{"compound": "H–Si(100)(2×1) with one Si–H bond per dimer atom", "system": "Zr atom (in C6H18N3Zr; bonded to 3 N, and to Si of the surface) of the adsorbed product of the step Si-H* + Zr(NMe2)4 → Si-Zr(NMe2)3* + HNMe2, θ = 0.85 nm⁻²", "method": "HSE06 ΔSCF on r2SCAN+rVV10 geometries", "remark": "its lab check passed, but had no case like this; its calibration, in a metal, may not carry over; the product may have lower forms; less sure for a transition metal in a compound", "BE(Zr 3d5/2) relative to E_vac of the surface prior to adsorption (single-line experimental calibration) [eV]": 185.04}